With r2SCAN meta-GGA, we obtain for the Mössbauer signal from 121Sb nuclei in V5Sb (space group Cmmm) an antimony isomer shift referenced to InSb of 3.00 mm/s, a Mössbauer quadrupole coupling of antimony of 1.83 mm/s, an EFG V_zz (Sb) of -4.17 ×10²¹ V/m² and a Sb-site field-gradient asymmetry parameter of 0.53.
With r²SCAN+rVV10, we obtain for the Mössbauer signal from 121Sb nuclei in BaAuSbSe3 (space group P2_1/m) an antimony isomer shift referenced to InSb of -8.31 mm/s, a Mössbauer quadrupole coupling of antimony of 2.61 mm/s, an EFG V_zz (Sb) of -5.95 ×10²¹ V/m² and a Sb-site field-gradient asymmetry parameter of 0.28.
Calculations on the Mössbauer signal from 121Sb nuclei in Ni9GaSb2 (space group P4/mmm) with r2SCAN meta-GGA yield an antimony isomer shift referenced to InSb of 2.90 mm/s, a Mössbauer quadrupole coupling of antimony of -0.77 mm/s, an EFG V_zz (Sb) of 1.76 ×10²¹ V/m² and a Sb-site field-gradient asymmetry parameter of 0.00.
Calculations on the 121Sb Mössbauer spectrum of Sr3Ni4Sb4 (space group I-43m) with r2SCAN meta-GGA yield an antimony isomer shift referenced to InSb of 1.49 mm/s and a Mössbauer quadrupole coupling of antimony of -0.03 mm/s.
With r²SCAN+rVV10, we obtain for the Mössbauer signal from 121Sb nuclei in GeSbTe (space group Pnna) an antimony isomer shift referenced to InSb of -2.40 mm/s, a Mössbauer quadrupole coupling of antimony of 8.57 mm/s, an EFG V_zz (Sb) of -19.6 ×10²¹ V/m² and a Sb-site field-gradient asymmetry parameter of 0.23.
With r²SCAN+rVV10, we obtain for the Mössbauer signal from 121Sb nuclei in BeGeSb2 (space group I-42d) an antimony isomer shift referenced to InSb of 0.49 mm/s, a Mössbauer quadrupole coupling of antimony of 14.35 mm/s, an EFG V_zz (Sb) of -32.7 ×10²¹ V/m² and a Sb-site field-gradient asymmetry parameter of 0.62.
With r2SCAN meta-GGA, we obtain for the Mössbauer signal from 121Sb nuclei in Au4InSb (space group Cm) an antimony isomer shift referenced to InSb of -1.76 mm/s, a Mössbauer quadrupole coupling of antimony of 3.61 mm/s, an EFG V_zz (Sb) of -8.23 ×10²¹ V/m² and a Sb-site field-gradient asymmetry parameter of 0.67.
With r2SCAN meta-GGA, we obtain for the 121Sb Mössbauer spectrum of Pd3AuSb (space group C2/c) an antimony isomer shift referenced to InSb of 0.47 mm/s, a Mössbauer quadrupole coupling of antimony of -1.62 mm/s, an EFG V_zz (Sb) of 3.70 ×10²¹ V/m² and a Sb-site field-gradient asymmetry parameter of 0.68.
Calculations on the 121Sb Mössbauer spectrum of K2SnSb2Se6 (space group P-3) with r²SCAN+rVV10 yield an antimony isomer shift referenced to InSb of -4.11 mm/s, a Mössbauer quadrupole coupling of antimony of 10.23 mm/s, an EFG V_zz (Sb) of -23.3 ×10²¹ V/m² and a Sb-site field-gradient asymmetry parameter of 0.00.
Calculations on the Mössbauer signal from 121Sb nuclei in Ho4GaSbS9 (space group Aea2) with r2SCAN meta-GGA yield an antimony isomer shift referenced to InSb of -4.59 mm/s, a Mössbauer quadrupole coupling of antimony of 11.16 mm/s, an EFG V_zz (Sb) of -25.4 ×10²¹ V/m² and a Sb-site field-gradient asymmetry parameter of 0.65.
With r2SCAN meta-GGA, we obtain for the Mössbauer signal from 121Sb nuclei in Ba5Si2Sb (space group I4/mcm) an antimony isomer shift referenced to InSb of 1.19 mm/s, a Mössbauer quadrupole coupling of antimony of -3.29 mm/s, an EFG V_zz (Sb) of 7.50 ×10²¹ V/m² and a Sb-site field-gradient asymmetry parameter of 0.00.
With r²SCAN+rVV10, we obtain for the Mössbauer signal from 121Sb nuclei in Sr2Bi4Sb (space group Fmmm) an antimony isomer shift referenced to InSb of -2.62 mm/s, a Mössbauer quadrupole coupling of antimony of -10.15 mm/s, an EFG V_zz (Sb) of 23.2 ×10²¹ V/m² and a Sb-site field-gradient asymmetry parameter of 0.05.
Calculations on the 121Sb Mössbauer spectrum of V6Mo5Sb (space group Immm) with r2SCAN meta-GGA yield an antimony isomer shift referenced to InSb of 3.28 mm/s, a Mössbauer quadrupole coupling of antimony of -1.76 mm/s, an EFG V_zz (Sb) of 4.01 ×10²¹ V/m² and a Sb-site field-gradient asymmetry parameter of 0.39.
Calculations on the Mössbauer signal from 121Sb nuclei in Pd6SbTe2 (space group I4mm) with r2SCAN meta-GGA yield an antimony isomer shift referenced to InSb of 1.04 mm/s, a Mössbauer quadrupole coupling of antimony of 0.05 mm/s, an EFG V_zz (Sb) of -0.121 ×10²¹ V/m² and a Sb-site field-gradient asymmetry parameter of 0.00.
With r2SCAN meta-GGA, we obtain for the Mössbauer signal from 121Sb nuclei in FeSnSbO6 (space group P-31c) an antimony isomer shift referenced to InSb of 7.86 mm/s, a Mössbauer quadrupole coupling of antimony of -2.10 mm/s, an EFG V_zz (Sb) of 4.80 ×10²¹ V/m² and a Sb-site field-gradient asymmetry parameter of 0.00.
With r²SCAN+rVV10, we obtain for the Mössbauer signal from 121Sb nuclei in Na3AlSb2 (space group Ibam) an antimony isomer shift referenced to InSb of 0.88 mm/s, a Mössbauer quadrupole coupling of antimony of 6.58 mm/s, an EFG V_zz (Sb) of -15.0 ×10²¹ V/m² and a Sb-site field-gradient asymmetry parameter of 0.05.
Calculations on the Mössbauer signal from 121Sb nuclei in MgAgAs-type LuNiSb with r2SCAN meta-GGA yield an antimony isomer shift referenced to InSb of 2.46 mm/s and a Mössbauer quadrupole coupling of antimony of 0.00 mm/s.
Calculations on the Mössbauer signal from 121Sb nuclei in Rb2CdSbH (space group P2_1/m) with r²SCAN+rVV10 yield an antimony isomer shift referenced to InSb of 0.78 mm/s, a Mössbauer quadrupole coupling of antimony of -6.24 mm/s, an EFG V_zz (Sb) of 14.2 ×10²¹ V/m² and a Sb-site field-gradient asymmetry parameter of 0.79.
With r²SCAN+rVV10, we obtain for the 121Sb Mössbauer spectrum of CuSbTe3 (space group P21/m) an antimony isomer shift referenced to InSb of -5.14 mm/s, a Mössbauer quadrupole coupling of antimony of 5.11 mm/s, an EFG V_zz (Sb) of -11.7 ×10²¹ V/m² and a Sb-site field-gradient asymmetry parameter of 0.50.
Calculations on the Mössbauer signal from 121Sb nuclei in Pd5AgSb (space group P4/mmm) with r2SCAN meta-GGA yield an antimony isomer shift referenced to InSb of 1.73 mm/s, a Mössbauer quadrupole coupling of antimony of 2.23 mm/s, an EFG V_zz (Sb) of -5.08 ×10²¹ V/m² and a Sb-site field-gradient asymmetry parameter of 0.00.
Calculations on the Mössbauer signal from 121Sb nuclei in CsSb2F7 (space group C2/c) with r2SCAN meta-GGA yield an antimony isomer shift referenced to InSb of -5.91 mm/s, a Mössbauer quadrupole coupling of antimony of 15.43 mm/s, an EFG V_zz (Sb) of -35.2 ×10²¹ V/m² and a Sb-site field-gradient asymmetry parameter of 0.19.
With r2SCAN meta-GGA, we obtain for the Mössbauer signal from 121Sb nuclei in Sc5Sb2As2 (space group Cmce) an antimony isomer shift referenced to InSb of 1.43 mm/s, a Mössbauer quadrupole coupling of antimony of 2.83 mm/s, an EFG V_zz (Sb) of -6.45 ×10²¹ V/m² and a Sb-site field-gradient asymmetry parameter of 0.68.
Calculations on the Mössbauer signal from 121Sb nuclei in Sb(TeO3)Cl (space group Pnma) with r²SCAN+rVV10 yield an antimony isomer shift referenced to InSb of -4.83 mm/s, a Mössbauer quadrupole coupling of antimony of 15.19 mm/s, an EFG V_zz (Sb) of -34.6 ×10²¹ V/m² and a Sb-site field-gradient asymmetry parameter of 0.04.
Calculations on the 121Sb Mössbauer spectrum of MoSb4O12 (space group I4/mmm) with r2SCAN meta-GGA yield an antimony isomer shift referenced to InSb of 8.33 mm/s, a Mössbauer quadrupole coupling of antimony of 6.07 mm/s, an EFG V_zz (Sb) of -13.8 ×10²¹ V/m² and a Sb-site field-gradient asymmetry parameter of 0.70.